Calculated properties

indium gallium oxide (amorphous, 1 In per 1 Ga), Ga atom (with a share of the trapped electrons; neighbours O at 1.88, 1.95 and 1.99 Å; nearest metal Ga at 2.55 Å; 1.69 Å from the defect) at an O vacancy (charge 0; the missing O was bonded to 1 In and 2 Ga; nearest metals Ga at 1.5 Å, Ga at 1.7 Å, In at 2.3 Å, In at 3.5 Å and In at 3.6 Å) by r2SCAN (remark: not checked against measurements; a learned potential made the glass; with the core hole its sign may differ) -> initial-state contribution to the Ga 1s binding energy shift from the average over Ga atoms in the defect-free film -0.02 eV, initial-state contribution to the Ga 1s binding energy shift, referenced to the same atom with no defect present -0.04 eV